First-principles data

We ran r2SCAN+D3(BJ)-ATM+SOC on SrZrO3 in Pnma (+2% biaxial strain in the (001) plane) and found that its energy difference ΔE with respect to the unstrained lattice is 9.546 meV/atom and its average in-plane stress (tensile positive) is 5.425 GPa.

We ran r²SCAN on H4PbNCl3 in R3 (at 4 GPa) and found that its (V − V0)/V0 is -10.71 %.

When CsGeSbBr₆ in P312 is calculated with PBEsol+D3(BJ), the mean high-frequency relative permittivity is 3.851, the mean long-wavelength refractive index is 1.962 and the birefringence (ne − no) is -0.326.

We ran HSE on Ce3AlN in Pm-3m and found that its computed band gap is 0.0 eV.

When Hf₃ScP₄ in P3m1 is calculated with SevenNet-l3i5 (machine-learned potential), the elastic tensor component C44 is 78.14 GPa, the Hill-averaged Poisson ratio is 0.304, the longitudinal wave speed cL in a polycrystal is 5.161 km s⁻¹, the shear sound speed (polycrystalline) is 2.738 km s⁻¹ and the Debye characteristic temperature from elastic data is 345.8 K.

We ran HSE on ZnMoN₂ in P6₃mc (+2% biaxial strain in the (10-10) plane) (remark: doubtful) and found that its computed band gap is 0.4 eV.

We ran GGA-PBEsol on LiY₂AuO₂Te₂ in P4̄m2 (remark: without LO-TO splitting) and found that its highest-frequency Γ mode without LO–TO splitting is 470 cm^-1.

When CsLiCdS₂ in P3m1 is calculated with GGA-PBEsol, the minimum optical phonon frequency ω_min at the Γ point (imaginary modes negative) is 55.64 cm^-1, the mean high-frequency relative permittivity is 4.859, the lattice thermal conductivity (κxx + κyy + κzz)/3 at room temperature is 2.271 W/m-K, the in-plane (⊥ c) lattice thermal conductivity at room temperature is 2.372 W/m-K, the c-axis lattice thermal conductivity at room temperature is 2.070 W/m-K and the average lattice thermal conductivity of the isotopically pure crystal at room temperature is 2.281 W/m-K.

We ran GGA-PBEsol on KCd2AlS4 in I-42m and found that its K0 is 40 GPa.

We ran PBEsol+U on Ca2MnO3 in Immm and found that its DOS near EF (about ±0.2 eV) is 0.098 states/eV per atom, its spin polarisation near the Fermi level is -3.39 % and its max. atomic spin moment ms is 3.640 μ_B.

We ran HSE on CsLuO₂ in P6₃/mmc and found that its volume is 18 Å³/atom.

When Rb₂LiAlCl₆ in Fm3̄m is calculated with GW (G₀W₀@r2SCAN), the computed band gap is 7.1 eV.

When Fr₂TlGaCl₆ in Fm3̄m is calculated with PET-MAD-S 1.6+D3(BJ) (machine-learned potential), the minimum optical phonon frequency ω_min at the Γ point (imaginary modes negative) is 38.17 cm^-1.

We ran HSE on hexagonal perovskite Ba₅Ta₄O₁₅ (+2% biaxial strain in the (0001) plane) and found that its computed Eg^dir is 4.426 eV.

We ran optB88-vdW on Ag₁₀PtAu in Fmmm (+3% biaxial strain in the (100) plane) and found that its computed band gap is 0.0 eV.

When La₃PS₂ in Immm is calculated with GGA-PBEsol, the density ρ is 5.616 g cm⁻³, the mean nearest-neighbour distance is 2.924 angstrom, the a-axis length is 4.153 angstrom, the b lattice parameter is 5.861 angstrom, the lattice constant c is 12.44 angstrom and the ⟨dNN⟩ (La site, 6-fold coordination) is 2.933 angstrom.

When FePt₂Ni in C2/m is calculated with PBEsol+DMFT, the computed band gap is 0.0 eV.

We ran GGA-PBEsol on LaYAgAl in P4mm and found that its elastic tensor component C13 is 55.09 GPa, its elastic tensor component C33 is 89.47 GPa, its elastic tensor component C44 is 33.63 GPa, its Drude ħω_p (rms average over x, y and z) is 3.371 eV, its in-plane Drude plasma frequency is 3.413 eV and its intraband plasma energy for polarisation parallel to the c axis is 3.284 eV.

We ran rVV10 on Hf₂ZrTiSe₈ in C2/m and found that its enthalpy of formation is -1.2 eV atom⁻¹.

When Cs₂KMoBrF₅ in I4mm (+3% biaxial strain in the (001) plane, other dimensions held) is calculated with r²SCAN, the max. atomic spin moment ms is 1.961 μ_B, the energy difference ΔE with respect to the unstrained lattice is 7.027 meV/atom and the average in-plane stress (tensile positive) is 1.422 GPa.

We ran GGA-PBEsol on Ta₈ZrNb₃ in C2/m and found that its volume is 18 Å³/atom.

We ran vdW-DF-cx on CsTl₂NbSe₄ in I4̄2m (on the lattice of RbTl2NbSe4) and found that its computed band gap is 1.9 eV.

When ZnAlSbTe in R3m (-1% uniaxial strain along [1-100]) is calculated with r²SCAN, the static dielectric constant is 11.

We ran optB86b-vdW on ScNb₂Si in P4/mmm and found that its enthalpy of formation is -0.3 eV atom⁻¹.